DFT results

The (10-10) surface of GdCuIn [P-62m] (6.4 Å film) was studied in r²SCAN, where its surface energy per unit area equals 1.33 J m⁻².
Ir₅Pt(1 0 0) surface [Cmmm, #65] (3.8 Å thick) was studied in PBEsol, where its surface energy per unit area equals 3.07 J m⁻².